Ce1 Pt2 Si2 [P4/nmm], (100) slab | r2SCAN | surface formation energy 1.34 J/m2
Cu3 Mg2 Rh1 [R-3m], (01-15) slab | r2SCAN | surface formation energy 1.48 J/m2
Cu4 La3 Sb4 [Immm], (114) slab | r2SCAN | surface formation energy 0.77 J/m2
Al3 Zn1 [Pm-3m], (100) slab | r2SCAN | surface formation energy 1.01 J/m2
HfTi3 [P6/mmm], (21-30) surface | r²SCAN+rVV10 | surface formation energy 2.55 J/m2
Cd8 Hg3 Te12 W1 [P1], (101) slab | r²SCAN+rVV10 | surface formation energy 0.28 J/m2
tsumoite (BiTe), (0001) slab | r²SCAN+D4 | surface formation energy 0.13 J/m2
Ag2 Hg1 S4 Si1 [I-42m], (110) slab | r2SCAN | surface formation energy 0.39 J/m2
MgCu2-type SrAl2 [Fd-3m], (100) surface | r2SCAN | surface formation energy 0.84 J/m2
Hf1 N2 Zr1 [P4/mmm], (001) slab | r2SCAN | surface formation energy 1.63 J/m2
Ge2 Ir1 Ni1 [Pmn21], (101) slab, non-spin-polarized | r2SCAN | surface formation energy 1.51 J/m2
Cd1 Sr1 [Pm-3m], (110) slab | r2SCAN | surface formation energy 0.56 J/m2
Ge1 Ir2 Ni8 [C2/m], (100) slab | r2SCAN | surface formation energy 2.15 J/m2
Ca1 Ge2 Ir1 [Immm], (100) slab | r2SCAN | surface formation energy 1.12 J/m2
Ca1 Nb1 O4 [P21/c], (100) slab | r2SCAN (remark: perhaps lowered by a distortion) | surface formation energy 1.18 J/m2
Rh1 Ru1 [Pmma], (101) slab | r2SCAN | surface formation energy 2.89 J/m2